Q: What does SCAN give for ordered SrAl₀.₅Ga₀.₅SiH in Pm (remark: doubtful: it includes the strain energy of another functional's geometry)?
A: The ΔH_mix relative to SrAlSiH (P3m1) and SrGaSiH (P3m1) is 2.005 meV per atom.